Simulation summary

Calculations on PI3 (space group P63cm) with rev-vdW-DF2 yield a density of 4.46 g/cm3. Experimentally, PI3 (hexagonal, P63) has a density of 4.18 g/cm³ (X-ray density).
Calculations on OsRuGe3 (space group P-4c2) with HSE06 hybrid DFT yield a calculated electronic band gap of 1.0 eV.